First-principles data

We ran DFT (r2SCAN) on YZr₃C₃N (P4/mmm, No. 123) and found that its bulk elastic modulus is 210 GPa.

We ran DFT (r2SCAN) on CaLu₂HfO₆ (Pc, No. 7) (spin polarization neglected) and found that its formation energy per atom is -3.71 eV/atom.

When NbCoGa8 (Pm-3m) is calculated with DFT (r2SCAN), the formation energy per atom is -0.14 eV/atom.

We ran r²SCAN+rVV10 on Cs5U2S4ICl8 (Immm) and found that its crystal density is 4.16 g cm⁻³, its energy relative to competing phases is -5 meV/atom and its crystal binding energy relative to isolated atoms is 4.01 eV/atom.

When Ta2Cr3Fe (P63/mmc) is calculated with DFT (r2SCAN), the magnetic moment per atom is 0.00 μB per atom.

We ran DFT (r2SCAN) on ordered In₀.₅Ga₁.₅Te₃ (Cm, No. 8) and found that its bulk elastic modulus is 17 GPa.

When BiSbSi₂Se₆ (R3, No. 146) is calculated with rev-vdW-DF2, the crystal density is 5.31 g cm⁻³ and the energy relative to competing phases is -11 meV/atom.

We ran DFT-PBE on GaAlO₃ (R3c, No. 161) and found that its magnetic moment per atom is 0.00 μB per atom.

When CeOs2Ir2B4 (P42) is calculated with DFT-PBE, the largest atomic magnetic moment is 0.31 μ_B, the μ_0M_s is 0.03 T, the absolute value of the spin polarization at EF is 55 % and the lowest energy among non-FM spin configurations, referenced to FM is 1 meV per magnetic atom.

When Cu2ZnSnSe2S2 (Fmm2) is calculated with DFT (r2SCAN), the crystal density is 5.17 g cm⁻³, the energy relative to competing phases is 21 meV/atom and the crystal binding energy relative to isolated atoms is 3.45 eV/atom.

We ran r²SCAN+rVV10 on Pb2InBr4Cl (I4/mcm) and found that its crystal density is 6.18 g cm⁻³, its energy relative to competing phases is 7 meV/atom and its crystal binding energy relative to isolated atoms is 3.07 eV/atom.

When Rb₂ScSe₂F (P3̄m1, No. 164) is calculated with r²SCAN+rVV10, the crystal density is 4.29 g cm⁻³, the energy relative to competing phases is 31 meV/atom and the crystal binding energy relative to isolated atoms is 4.24 eV/atom.

We ran hybrid DFT (HSE06) on ZnInON (P3m1, No. 156) and found that its calculated minimum direct band gap is 1.08 eV.

When BaZn2 (Imma) is calculated with DFT-PBEsol, the magnetic moment per atom is 0.00 μB per atom.

We ran DFT-PBE on Mn₃O₂S (Cc, No. 9) and found that its atomic volume is 14.6 Å3/atom.

When Li₅Zr₆As₈ (R3̄m, No. 166) is calculated with DFT (r2SCAN), the atomic volume is 18.3 Å3/atom.